Simulation summary

Q: What does PBE0-D3(BJ)//ωB97X-D3(BJ) give for Al(CH3)2Cl + HBr → Al(CH3)2Br + HCl (gas-phase protonolysis)?
A: The enthalpy of reaction at 298 K is -0.4 kJ/mol.

Task: estimate the r2SCAN result for an ordered alloy with Te on 1 of 16 Mo sites in Mo [Im-3m] (neutral Mo15Te cell of symmetry Pm-3m) (remark: good to about 1 Å³).
Answer: solute-induced change in volume ΔV per atom of tellurium, referenced to the pure matrix 3.6 Å^3

Q: What does harmonic transition-state theory on r²SCAN+rVV10//rev-vdW-DF2 give for the loss of one Cl atom from adsorbed IrCl3 to the Ir(111) surface, leaving IrCl2* and Cl*, at a zinc precoverage of 15.5 atoms per nm² (lateral cell area: 1.03 nm²) (remark: the same calculation in rev-vdW-DF2 missed its lab check on clean surfaces' barriers; may be too fast, as any rise to the separated fragments isn't counted)?
A: The log10 of the reactive sticking probability at 300 °C is 0.0.

Task: estimate the CCSD(T) with measured sublimation enthalpies and rev-vdW-DF2's formation energy of the solid result for the reaction Ti(N(CH3)2)3Cp(g) + 2 SiH3CH3(g) → TiSi2(s) + 3 CH3NCH2(g) + 7/3 CH3CCH(g) + 16/3 H2(g).
Answer: heat of reaction at 298 K (ΔH) 7.61 eV

Task: estimate the DD-PBE0 on HSE06 geometries result for Nb on Hf's site next to interstitial F in monoclinic HfO2 [P21/c] (charge -2, spin 1, about C1 symmetry, nucleus: O with 3 Hf at 2.14 to 2.25 Å and 1 Nb at 2.19 Å, 2.19 Å from the atom with the most spin).
Answer: a_iso(¹⁷O) 0.76 MHz, ¹⁷O anisotropic HFCC A_aniso (A∥ = A_iso + 2A_aniso) 2.02 MHz, ¹⁷O quadrupolar coupling constant C_Q 1.02 MHz and spin-up minus spin-down electron count in the atom's Voronoi cell 0.065 electrons

Q: What does r²SCAN ΔSCF give for a Ti atom (bonded to 5 N at 1.92 to 2.14 Å; 2.2 Å from the defect's centre; 0.3 Å into the electrode from the electrode's outer plane) at an O vacancy (1.9 Å into the amorphous ZrO2 from the electrode's outer plane) in a stack of amorphous ZrO2 layer between (001)-oriented TiN electrodes with an additional 5.2 oxygen atoms per square nanometre (remark: atoms' shifts narrowly missed their lab check; one small model of the interface; a lower structure may be missing)?
A: The Fermi-level-referenced Ti 2p3/2 binding energy (calibrated with one measured line) is 455.30 eV and the Ti 2p binding energy shift with respect to the average peak position within the electrode without the defect is 0.21 eV.

Task: estimate the r²SCAN+rVV10 result for the etch step (*O)3Si(NH2) + HF(g) + H2O(g) → (*O)2SiF(NH2) + *OH + H2O(g) (HF breaking the Si-O back bond, with H2O as the proton's relay) on α-cristobalite SiO2(101) with 4.9 NH2 per nm² (1.63 nm² slab model) (remark: not checked against measurements; the surface is metastable, as it has a lower form).
Answer: pre-reaction coadsorption energy of the two molecules (negative values indicate binding) -1.37 eV, overall reaction energy (isolated reactants to isolated products) 0.40 eV, ΔE_rxn (separated reactants → separated products, best site found) -0.58 eV and reaction energy ΔE_r (free reactants to adsorbed products, desorption excluded) -0.28 eV

Task: estimate the rev-vdW-DF2 result for the Si(CH3)2(OC(CH3)(CHC(CH3)(O))) adsorbate on the (111) surface of copper.
Answer: shortest O–Cu bond length between adsorbate and surface 2.06 Å, shortest Si–Cu bond length between adsorbate and surface 2.38 Å, maximum C-C bond length within the adsorbate 1.50 Å, maximum C–O bond distance in the adsorbate 1.32 Å, d_O–Si of the adsorbed species 1.75 Å and maximum Si–C bond distance in the adsorbate 1.90 Å

Q: What does transition-state theory on rev-vdW-DF2//r²SCAN+rVV10 give for the etch step (*Ge)2(*SiH)Ge• + NF3(g) → (*Ge)2(*SiH)GeF + NF2(g) (the dangling bond taking F from NF3) on Si0.5Ge0.5(100)(2×1) with two H per dimer (one on each atom) (1.22 nm² slab model) (remark: r2SCAN+rVV10 missed its lab check on barriers; one random arrangement of the alloy; semilocal DFT tends to lower or remove radicals' barriers)?
A: The log10 of the reaction rate per free site in s⁻¹ from the gas phase at 1 Torr and 25 °C is 4.2, the log10 of the reaction rate per free site in s⁻¹ from the gas phase at 1 Torr and 250 °C is 3.8 and the log10 of the reaction rate per free site in s⁻¹ from the gas phase at 1 Torr and 600 °C is 3.8.

Task: estimate the PW6B95-D3(BJ)//ωB97X-D3(BJ) result for the gas-phase reaction between WO2Cl2 and GeH3 yielding WO2Cl and GeH3Cl by abstraction (remark: the same calculation in ωB97M-V missed its lab check on transition metals' reaction enthalpies; strong spin-orbit coupling is left out).
Answer: enthalpy of reaction at 298 K 36.5 kJ/mol

Q: What does r²SCAN+rVV10 give for the ligand transfer F* + Si(CH3)3(NMe2) → NMe2* + SiF(CH3)3, which hands NMe2 to a top Al atom (originally bonded to 2 O and 2 F) on amorphous Al2O3 with 7.2 F per nm² (1.11 nm² cell) (remark: not checked against measurements; one patch of a glass that a learned potential made; the surface is metastable, as it has a lower form)?
A: The adsorption energy before reaction (negative if bound) is -1.30 eV, the overall reaction energy, separated reactants to separated products is -0.11 eV, the energy of the adsorbed products relative to the separated reactants, before desorption is -0.50 eV and the product desorption energy is 0.39 eV.

Q: What does r²SCAN-D4/SMD//B3LYP-D4 give for aqueous Ge-O scission with H2O2 as the etching species (no O-O cleavage, GeF3-OGe(OH)3 cluster for GeO2) (3 extra explicit H2O, [etchant] = 1 M, associative pathway) (remark: this method missed its lab check; the change with temperature is unreliable)?
A: The lg(k/s⁻¹) per bond from Eyring theory at 80 °C and c(etchant) = 1 mol/L is 6.5.

Task: estimate the BEEF-vdW on rev-vdW-DF2 geometries result for an ordered monolayer of the thiol C12H26S (R-SH → RS* + ½ H2, R = dodecyl) on clean niobium (110) surface (remark: not checked against measurements; a small difference, which magnifies errors).
Answer: differential reaction energy per molecule from 3.72 to 4.34 molecules/nm² (negative = favorable) -3.1 eV and differential reaction energy per molecule from 4.34 to 5.21 molecules/nm² (negative = favorable) -1.6 eV

Q: What does rev-vdW-DF2 give for atomic Cu adsorbed on Al/Cu-terminated η2-CuAl(001) (axes b < c < a)?
A: The total net Bader charge summed over the adsorbate atoms is -0.80 e, the work function shift on adsorption at 1 adsorbate per 1.23 nm² is 0.17 eV and the ω_max of the adsorbate (harmonic) is 142 cm-1.

Q: What does BEEF-vdW on rev-vdW-DF2 geometries give for an ordered monolayer of the sulfonic acid C12H26O3S (R-SO3H → RSO3* + H*, R = dodecyl, H* on a surface anion) on clean rutile SnO2(110) (grafting density 2.33 molecules/nm², 1 per simulation cell) (remark: this kind of calculation missed its lab check; sensitive to the slab's thickness; such changes were mostly too negative)?
A: The work function change upon coating (vacuum level shift, no band bending) is -1.17 eV.

Task: estimate the PBEsol on HSE06 geometries result for the (O_{N} + Zn_{Al}) complex in wurtzite AlN (charge +1, spin 1/2, about Cs symmetry, nucleus: N with 3 Al at 1.91 Å and 1 Zn at 2.13 Å, with the most spin).
Answer: isotropic ¹⁴N hfcc 7.27 MHz, nitrogen-14 anisotropic hyperfine parameter (A∥ − a)/2 14.5 MHz, C_Q(¹⁴N) 3.19 MHz and spin-up minus spin-down electron count in the atom's Voronoi cell 0.305 electrons

Q: What does DD-r²SCAN give for the (Si_{Ga} + Te_{P}) complex in zinc-blende GaP [F-43m] (ground-state configuration in each charge state) (remark: not checked against measurements)?
A: The relaxation volume in charge state 0 is 12.7 Å^3, the strain derivative of the formation energy in charge state 0 under tensile biaxial strain in the (001) plane is -83 meV/%, the strain sensitivity of the defect formation energy under [110] uniaxial tensile stress, signed minimum over orientations (q = 0) is -55 meV/% and the strain derivative of the defect formation energy for uniaxial stress along [110] (tensile strain positive), charge state 0, maximum over defect orientations is -26 meV/%.

Task: estimate the optB86b-vdW on r²SCAN geometries result for vacancy-mediated migration of Sn in tetragonal Ti2CN [I41/amd] (ordered compound, not a random alloy, X_Ti–V_Ti pair (X = migrating atom)) (remark: not checked against measurements).
Answer: solute–vacancy binding enthalpy at 0 K (positive when the pair is bound) 0.30 eV

Q: What does G0W0@ωB97X-D3(BJ)//ωB97X-D3(BJ) give for gaseous Ru(CO)4(PMe3) (name: tetracarbonyl(trimethylphosphine)ruthenium) (remark: not checked against measurements)?
A: The ionization energy of occupied level 1, counted from the highest, degenerate levels grouped is 7.6 eV, the ionization energy of occupied level 2, counted from the highest, degenerate levels grouped is 9.4 eV, the ionization energy of occupied level 3, counted from the highest, degenerate levels grouped is 10.6 eV, the ionization energy of occupied level 4, counted from the highest, degenerate levels grouped is 12.7 eV, the ionization energy of occupied level 5, counted from the highest, degenerate levels grouped is 14.4 eV and the ionization energy of occupied level 6, counted from the highest, degenerate levels grouped is 14.6 eV.

Q: What does r²SCAN+rVV10 + transition-state theory with a kT/h prefactor give for a missing O atom near the SiO2-on-4H-SiC interface on the polar faces (model 3) (0.6 Å into the amorphous SiO2 from interface 2, the C face, (000-1), of 4H-SiC against SiO2, total charge 0, reaction: Si-C + H2O → Si-OH + H-C) (remark: one path at one site in one model; the bonds that change differ from those named; may include a change elsewhere in the stack; not checked against measurements)?
A: The log10(k_f/s⁻¹) with zero-point energy correction at 125 °C is -24.0, the log10(k_f/s⁻¹) with zero-point energy correction at 400 °C is -8.7, the log10(k_rev/s⁻¹) with zero-point energy correction at 125 °C is -26.1 and the log10(k_rev/s⁻¹) with zero-point energy correction at 400 °C is -9.9.

Q: What does PBE0-D3(BJ)/SMD//B3LYP-D4 with no outer waters give for the aqueous conversion of [Sr(C3H2O4)(OH)(H2O)5]⁻ (roughly dodecahedral, singlet, ligand bound by 2 carboxyl O) to [Sr(C3H2O4)(OH)(H2O)4]⁻ (capped trigonal prismatic, singlet, ligand bound by 2 carboxyl O) (balanced by liquid water; ligand, in any protonation state: malonate) (remark: not checked against measurements)?
A: The standard Gibbs energy change (ΔG°, 25 °C) is -8.9 kJ/mol.

Task: estimate the r²SCAN+rVV10 result for 4H-SiC(0001), with one H on each top Si atom, after replacing 3.1 H per nm² by Br (0.98 nm² cell) (remark: from a provisional projection; on the hexagonally stacked one of this polytype's two terraces).
Answer: mean ICOHP for Br-Si pairs where the added Br binds to 1 Si -6.46 eV and avg. Br-Si bond order from ICOBI, added Br on 1 Si 0.87

Task: estimate the r2SCAN result for silver substituting for Cu at the (211) twin boundary in θ-CuAl2 (GB solute coverage = 1.36 atoms nm⁻²) (remark: may include another fault beside the boundary).
Answer: min. Ag-Cu interatomic distance, d_min 2.47 Å, min. Ag-Al interatomic distance, d_min 2.62 Å, Ag solute Bader net charge -1.48 e and increase in normal expansion over the pure, solute-free grain boundary 0.08 Å

Task: estimate the r2SCAN result for t-phase Hf0.75Zr0.25O2 (P42/nmc) with 6.25% Ca (cation-site basis) and 3.12% compensating O vacancies (O-site basis) (cell and ions relaxed to zero stress, single Hf23Zr7Ca2O62 SQS cell) (remark: not checked against measurements; the tetragonal cell is distorted, and is tetragonal only on average).
Answer: computed energy band gap (counting any defect levels) 4.53 eV